Calculated properties

Task: estimate the rev-vdW-DF2 result for *MoO2Cl2 → *MoO2Cl + *Cl on Mo(321) predosed with silicon to 5.4 atoms nm⁻² (surface cell area 1.11 nm²) (remark: the barrier may be too high, as the path starts above the reactants' lowest state).
Answer: Mo-Cl distance in the transition state (breaking bond) 2.95 Å, magnitude of the transition state's imaginary frequency (rigid slab) 72 cm-1, net Bader charge on the adsorbate in the transition state -1.86 e and zero-point correction to the forward barrier -0.03 eV